formula	space group	case	method	remark	defect–dislocation interaction energy at defect charge q = -1, with attraction counted as positive [eV]
cubic gallium monoarsenide	#216	Ga-site Mg in the core of the 30° Ga-core Shockley partial, Burgers vector 1/6⟨112⟩, line along ⟨110⟩, glide plane (111), core structure: glide set, with its core atoms paired along the line, one defect per 16.0 Å of line	dielectric-dependent r2SCAN hybrid on r2SCAN geometries	the same calculation in r2SCAN missed its lab check in Si; includes the potential of a charged line, which depends on the cell	0.23